First-principles data

| crystal | symmetry | system | method | remark | result |
|---|---|---|---|---|---|
| TaW2Mo2 | R-3m | - | LDA | - | electronic density of states near the Fermi level (within about 0.2 eV) 0.437 states/eV per atom |
| Sr2CaO3 | P-3m1, #164 | substitutional Rb on the Sr site, 1 in 8 | MS-PBEl | doubtful: it includes the strain energy of another functional's geometry | substitution energy 4.90 eV |
| LiAg2PSe4 | I-42m, #121 | - | M06-SX | - | calculated band gap Eg 2.06 eV |
| SrCuZnGe2 | - | thin (100)-oriented layer, about 9 Å thick (on the ordered crystal's own axes), with Ag for the outermost Zn | HSE06 | - | electronic density of states near the Fermi level (within about 0.2 eV) 0.417 states/eV per atom |
| Ta2Nb2CN3 | P-3m1, #164 | - | WC | doubtful: it includes the strain energy of another functional's geometry | formation energy per atom -1.15 eV/atom |
| Sb4SeS2Te3 | Cm, #8 | - | rev-vdW-DF2 | - | harmonic average of the effective mass of holes over crystal directions 0.399 m_0; energy relative to the composition-weighted average of Sb4Se3Te3 and Sb4S3Te3 in their R3m forms -2.142 meV/atom |
| Pt2Ge | P31m, #157 | - | optB88-vdW | - | electronic density of states near the Fermi level (within about 0.4 eV) 0.247 states/eV per atom |
| Ti3Ag4 | I4/mmm, #139 | - | PBEsol | - | magnetic moment per atom 0.08 μB per atom |
| Sc6Al2N | Fm-3m, #225 | neutral interstitial H atom, 36-atom cell, from the pure elements | optB88-vdW | doubtful: it includes the strain energy of another functional's geometry | formation energy -0.81 eV |
| zirconium disulfide (ZrS2) | - | substitutional vanadium on the Zr site in a sheet, 25% V | WC | - | total magnetic moment per cell 1 μ_B; largest on-site spin moment 0.990 μ_B |
| Tl2Pt2O7 | Fd-3m, #227 | substitutional Cd on the Tl site, 1 in 8 | r2SCAN | - | calculated max. energy gap near EF 0.989 eV; calculated highest occupied to lowest unoccupied eigenvalue gap 0.000 eV |
| In2AlNP2 | Imm2, #44 | (010) surface plane, 9.8 Å film | LDA | - | electron work function 4.73 eV |
| Ga4N2PAs | Pm, #6 | neutral P-site vacancy, 32-atom cell | HSE06 | - | electronic density of states near the Fermi level (within about 0.4 eV) 0.092 states/eV per atom |
| Pb3Te2Br2 | P-1 | - | PBEsol | doubtful | harmonic average of the effective mass of holes over crystal directions 0.440 m_0 |
| BaBiSbO4 | C2/m, #12 | - | rev-vdW-DF2 | - | calculated band gap Eg 2.68 eV |
| Ti5Pd | Cmmm, #65 | substitutional vanadium on the Ti site (site 2 of 3), 1 in 20 | HSE06 | - | substitution energy -0.11 eV |